Calculated properties

formula	symmetry	method	states at the Fermi level [per eV per atom]
Sr3Ga3Al8	Immm	r2SCAN meta-GGA	0.34